DFT results

With rev-vdW-DF2, we obtain for the (001) surface plane of tetragonal CsLiI₂ [P4/nmm] (10.5 Å film) a calculated band gap of 3.38 eV.

With HISS, we obtain for a Mn substitutional on Co (site 7 of 7) in trigonal Fe₅Co₇ [P3m1] (14.3% Mn) (remark: doubtful: the cells may be in different spin or electronic states, so their differences needn't come from the stated change) an electronic density of states near the Fermi level (within about 0.4 eV) of 0.353 states/eV per atom and a spin polarization ratio near the Fermi energy of -40.12 %.

With rMS-RPBEl, we obtain for fcc Zr an electronic density of states near the Fermi level (within about 0.4 eV) of 1.456 states/eV per atom.

With r2SCAN, we obtain for V3Mn2ReCo3Pt3 [P-1] (remark: doubtful) an E_form of -0.35 eV/atom.

With MACE-MPA-0 (machine-learned potential), we obtain for a S substitutional on As in hexagonal Cs₃As [P6₃cm] (1 in 6) a ΔE_sub of -1.49 eV.

Calculations on Si substituting for B (site 2 of 2) in InGa2B2As5 [R3m] (1 in 8) with r²SCAN+D4 (remark: doubtful) yield a ΔE_sub of -0.50 eV.

With PBEsol, we obtain for the (010) surface plane of orthorhombic Pt₅AgZn₆ [Cmmm] (18.0 Å film) an E_vac − E_F of 4.87 eV.

With PBEsol, we obtain for monoclinic Y₃Pt₂Ni [P2₁/m] a volume of 20.9 Å^3/atom.

Calculations on a Bi substitutional on Pt in trigonal TiPtTe₄ [P-3m1] (1 in 4) with HSE06+D3(BJ) yield a ΔE_sub of 2.52 eV.

Calculations on the (110) surface plane of tetragonal TiV₂ [I4/mmm] (8.6 Å film) with HSE06 yield an electronic density of states near the Fermi level (within about 0.2 eV) of 0.979 states/eV per atom.

With HSE06, we obtain for the (11-20) surface plane of rhombohedral Ta₂Nb₂C₃ [R-3m] (7.8 Å film) an electronic density of states near the Fermi level (within about 0.2 eV) of 0.371 states/eV per atom.

With BEEF-vdW, we obtain for the (10-10) surface plane of trigonal Nb₅Mo₄ [P-3m1] (7.8 Å film) (remark: doubtful: it includes the strain energy of another functional's geometry) a surface energy σ of 2.88 J/m2.

With r2SCAN, we obtain for an Al substitutional on Si (5-fold site) in orthorhombic Sr₂Au₄ZnSi₃ [C222] (1 in 9) an electronic density of states near the Fermi level (within about 0.4 eV) of 0.369 states/eV per atom.

Calculations on a neutral Ga vacancy (site 3 of 3) in Ga7N3As4 [R3] (42-atom cell) with r2SCAN yield a maximum host-atom displacement of 0.907 Å.

With PET-OMat-S (machine-learned potential), we obtain for tetragonal VCr₂Mn₃ [P4/mmm] a wavenumber of the lowest-lying optical phonon at the Brillouin zone centre (negative if imaginary) of 80.65 cm^-1.

With PBEsol, we obtain for monoclinic SnGe₂Se₆ [C2/c] a volume of 27.6 Å^3/atom.

Calculations on Pt substituting for Ag in MgAg2In [Fm-3m] (1 in 16) with OFR2 (remark: doubtful) yield an electronic density of states near the Fermi level (within about 0.4 eV) of 0.234 states/eV per atom.

With PBEsol, we obtain for tetragonal Ti₈CuNi₂Pt [I4/mmm] a volume of 14.7 Å^3/atom.

Calculations on a neutral La vacancy (6-fold site) in LaPdNi3B [P6/mmm] (36-atom cell, from the pure elements) with PBEsol yield an E_form of 3.89 eV.

With HSE06, we obtain for the (11-20) surface plane of hexagonal Zr₄AlC₂Sb [P-6m2] (8.3 Å film) (remark: doubtful: it includes the strain energy of another functional's geometry) a surface energy σ of 1.88 J/m2.

With r2SCAN, we obtain for the (110) surface plane of tetragonal Ir₅Co₄ [I4/mmm] (11.0 Å film) (remark: not the ground state) a magnetic moment of 1.12 μB per atom.

With r²SCAN+D3(BJ), we obtain for a 2D sheet of rhombohedral ZrSe₂ [R-3m] (2 layers) (remark: doubtful) an effective mass of electrons of 0.39 m0.

Calculations on Cd substituting for Al (4-fold site) in La2CuZn4Al3 [P-4m2] (6.67% Cd) with optB88-vdW yield an electronic density of states near the Fermi level (within about 0.4 eV) of 0.463 states/eV per atom.

With PBEsol, we obtain for tetragonal V₂IrCo₂ [P4/mbm] a volume of 11.9 Å^3/atom.